First-principles data

| Crystal | Case | Method | Remark | Result |
|---|---|---|---|---|
| H-covered Si(001)-2×1, strained by +1.5% in its plane | reaction SiCl2(g) + H* → SiHCl2* (insertion in a surface bond) at a surface Si atom, 2.44 nm² cell | transition-state theory on ωB97M-V//r2SCAN+rVV10 | not checked against measurements | log10 of the rate constant of crossing the barrier in s⁻¹ (from the adsorbed state, 800 °C) 8.4; log10 of the rate constant of crossing the barrier in s⁻¹ (from the adsorbed state, 1000 °C) 9.0 |
| (101) face of α-cristobalite (SiO2) bearing 4.9 single silanols (≡Si–OH) per square nanometre | reaction O-H* + GeCl4 → O-GeCl3* + HCl (first ligand exchange), 1.63 nm² cell | transition-state theory on HSE06-D3(BJ)//r2SCAN+rVV10 | r2SCAN+rVV10 missed its lab check on barriers; a higher saddle may lie on the way | log10 of the rate constant of crossing the barrier in s⁻¹ (from the adsorbed state, 300 °C) 4.6; log10 of the rate constant of crossing the barrier in s⁻¹ (from the adsorbed state, 400 °C) 5.6 |
| Cl-covered Si0.5Ge0.5(100) surface (2×1, 1 Cl on each dimer atom) | etch step (*Ge)SiCl3 + *Ge-Cl → *Ge-*Ge + SiCl4(g), where the two that stay were already bonded before the step (SiCl4 leaving, with a neighbour's Cl; once the site has reacted with 2 HCl), at the Si that starts bonded to Cl at 2.03, Cl at 2.03, Cl at 2.04 and Ge at 2.43 Å, whose 2.43 Å bond breaks, 1.22 nm² cell | transition-state theory on HSE06-D3(BJ)//r2SCAN+rVV10 with a ωB97M-V cluster correction | r2SCAN+rVV10 missed its lab check on barriers; includes the strain of a crowded layer; one random arrangement of the alloy | log10 of the rate constant of crossing the barrier in s⁻¹ (25 °C) -9.4; log10 of the rate constant of crossing the barrier in s⁻¹ (250 °C) 0.3; log10 of the rate constant of crossing the barrier in s⁻¹ (600 °C) 5.4 |